Simulation summary

VO2 (vanadium(IV) oxide) in C2/m | r2SCAN+U | formation energy from the elements -2.45 eV atom⁻¹ [experiment: V2O4 (alpha, P21/c): formation enthalpy = -1427.2 kJ/mol (298 K)]